Simulation summary

ZnLa<sub>2</sub>O<sub>2</sub>S<sub>2</sub> in P4<sub>2</sub>/nmc, no. 137 by r2SCAN -> net moment 0.0 μB/atom
KTl2ScCl6 in Fm-3m by r2SCAN -> volume 31 Å³/atom
MoLiO<sub>3</sub>F in P2<sub>1</sub>/m, no. 11 by HSE06 -> theoretical least direct gap 4.90 eV, density 3.99 g/cm³, energy above competing phases 39 meV/atom
NbN in R-3m, no. 166 by r2SCAN -> density 8.30 g/cm³, cohesive energy 6.81 eV/atom, states at Fermi level 0.503 per eV per atom; vs lab value: NbN (phase not stated): cohesive energy 7.51 eV per atom; NbN (δ, cubic, B1 (rock-salt), Fm-3m): density 8.47 g/cm³ (calculated from X-ray lattice constants)
GeH<sub>3</sub>F in Cmc2<sub>1</sub>, no. 36 by r2SCAN+rVV10 -> density 2.45 g/cm³, energy above competing phases 90 meV/atom, cohesive energy 2.97 eV/atom
NbSCl in R3m, no. 160 by r2SCAN+rVV10 -> volume 19 Å³/atom
Cd7Se6Cl2 in P-4m2 by r2SCAN+rVV10 -> density 5.27 g/cm³, energy above competing phases 25 meV/atom, cohesive energy 2.72 eV/atom
Y<sub>2</sub>Ca<sub>2</sub>Sb<sub>3</sub> in I2<sub>1</sub>3, no. 199 by a learned potential, quasi-harmonic to first order, on a structure that the potential relaxed and DFT didn't -> thermal expansion along c at 300 K by a learned potential 12.8 10⁻⁶/K
BiLuO<sub>4</sub> in Cmmm, no. 65, temperature: 300 by Boltzmann equation in PET-MAD, on a structure that the potential relaxed and DFT didn't -> share of the lattice thermal conductivity that is tunnelling between modes at 300 K by the Boltzmann equation in a learned potential 1 %, share of the heat-carrying phonons' scattering that is by four-phonon collisions at 300 K by the Boltzmann equation in a learned potential 7 %, free path beyond which half of the heat is carried at 300 K by the Boltzmann equation in a learned potential 49.1 nm
CaHo3Ni4B16 in I4mm by PBEsol (remark: 4f moments left out) -> net moment 0.0 μB/atom
CrNbP in Pnma, no. 62 by r2SCAN -> net moment 0.6 μB/atom
YSbP<sub>4</sub> in P2<sub>1</sub>/m, no. 11 by r2SCAN -> net moment 0.0 μB/atom